Calculated properties

Within AM05, SrMnSn [#129] (remark: doubtful: the gap is so narrow that the bands may be crossed or inverted) is found to have a calculated E_g of 0.07 eV. Within hybrid DFT (HSE06), ScTiNi [#189] is found to have a calculated E_g of 0.00 eV. Within vdW-DF-cx, B19 TiPd [#51] (-1.2% axial strain in the [100] direction) is found to have a calculated E_g of 0.00 eV. MgHfO₃ [#99] was studied in DFT (r2SCAN), where its calculated E_g equals 2.65 eV. CuS2C2O6H6 [P-1] was studied in DFT (LDA), where its calculated E_g equals 0.00 eV. Within DFT (r2SCAN), InGa₄AlP₆ [#25] (+3% axial strain in the [001] direction) is found to have a calculated E_g of 1.69 eV. Ag₂PdO₂ [#71] (ε_biax = +1% in the (010) plane) was studied in r2SCAN+rVV10, where its calculated E_g equals 0.22 eV. SnGe₂SeTe₂ [#8] (+1.5% axial strain in the [010] direction) was studied in HSE06@PBE, where its calculated E_g equals 0.56 eV.